Calculated properties

HSE06 hybrid DFT run on VOF (001) in Pnma, t_film = 10.3 Å finished: electron affinity = 4.25 eV
r2SCAN meta-GGA run on KRuTeO6 (11-20) in P312, t_film = 10.4 Å (remark: not the ground state) finished: electron affinity = 6.04 eV
r2SCAN+D3(BJ) run on Cs2K2OsO4 (010) in C2/m, t_film = 9.6 Å finished: electron affinity = 2.05 eV
r2SCAN+rVV10 run on CaMnCl4 in P2/m, sheet, 1 layer finished: electron affinity = 3.67 eV
DFT-LDA run on W2S3Te in C2/m, 2D sheet, 3-layer stack (remark: doubtful) finished: electron affinity = 4.59 eV
TASK run on SbSeCl in P3m1, 2D sheet, 3-layer stack (remark: doubtful) finished: electron affinity = 3.81 eV
DFT-LDA run on BaGaGeH in P3m1, (11-20) surface, 6.5 Å film finished: electron affinity = 3.56 eV
HISS run on MoGaO3 (110) in C2/c, t_film = 13.4 Å (remark: not the ground state) finished: electron affinity = 3.04 eV
r2SCAN+SOC run on Mg2CdS3 in Fdd2, (010) surface, 18.1 Å film finished: electron affinity = 3.50 eV
HSE06 hybrid DFT run on ScPbIO6 (11-20) in P312, t_film = 5.4 Å finished: electron affinity = 4.27 eV
DFT-LDA run on SrBe2PAs (100) in I4mm, t_film = 7.4 Å (remark: doubtful: the cells may differ in a second way, such as a distortion that only some of them made, so their differences needn't come from the stated change) finished: electron affinity = 3.83 eV
r2SCAN+rVV10 run on sphalerite-type CdSe (110), t_film = 4.3 Å finished: electron affinity = 3.75 eV; vs observed: CdSe (wurtzite, P63mc): electron affinity = 4.95 eV (300 K)
r2SCAN+rVV10 run on CsVSSe2 (010) in P-1, t_film = 13.1 Å finished: electron affinity = 2.87 eV
HSE06 hybrid DFT run on Ga3Al2N3P2 (11-20) in R3m, t_film = 5.1 Å finished: electron affinity = 3.91 eV
AM05 run on Cs2AgCl (001) in Cmcm, t_film = 9.8 Å finished: electron affinity = 1.10 eV
HSE06 hybrid DFT run on Ga2AlB2As5 in R3m, (11-20) surface, 7.5 Å film finished: electron affinity = 4.05 eV
DFT (PBEsol) run on Cs2AsF5 in I4mm, (100) surface, 6.6 Å film finished: electron affinity = 1.61 eV
HSE06 hybrid DFT run on Ca4BiTe2I (100) in I4/mmm, t_film = 15.8 Å finished: electron affinity = 2.52 eV
MS0 run on AgTlS (010) in Pnma, t_film = 4.3 Å finished: electron affinity = 2.48 eV
r2SCAN meta-GGA run on RbLiRuF6 (11-20) in P312, t_film = 10.6 Å finished: electron affinity = 5.96 eV
HSE06 hybrid DFT run on La2Se3 (0001) in R-3c, t_film = 6.5 Å finished: electron affinity = 2.28 eV
HSE06 hybrid DFT run on Na2PtS2 (010) in Immm, t_film = 16.5 Å finished: electron affinity = 4.42 eV
SCAN run on Cs2GeCl4Br2 (101) in I4/mmm, t_film = 11.9 Å finished: electron affinity = 4.43 eV
HSE06 hybrid DFT run on pseudobrookite-type Sc2TiO5 (001), t_film = 20.0 Å finished: electron affinity = 3.40 eV